Computed values

V2Pd8NiRu [C2/m] (+2.4% uniaxial strain along [010]) was studied in HISS, where its average DOS within approximately ±0.4 eV of the Fermi level equals 0.621 states/eV per atom. zirconium disulfide (ZrS<sub>2</sub>) [P6<sub>3</sub>mc] (+1.2% axial strain in the [0001] direction) was studied in DD-r²SCANH, where its calculated E<sub>g</sub> (direct) equals 2.645 eV.